Simulation summary

monoclinic hafnium dioxide, interstitial B (B_i), net spin 1 μB at charge +2 and 0 μB at charge +1, in a metastable form at charge +2 by HSE06 + one-dimensional multiphonon theory (remark: one charge is never the lowest (negative U); the host also self-traps holes; such values missed their lab check badly, and real capture can be far faster) => direct multiphonon capture cross-section at 300 K (hole capture at charge +1) 1.5e-22 cm², direct multiphonon capture cross-section at 150 K (hole capture at charge +1) 2.3e-24 cm², direct multiphonon capture cross-section at 450 K (hole capture at charge +1) 2.8e-21 cm², direct multiphonon capture coefficient at 300 K (hole capture at charge +1) 9.7e-16 cm³/s, activation energy of the capture cross-section near 300 K (hole capture at charge +1) 0.18 eV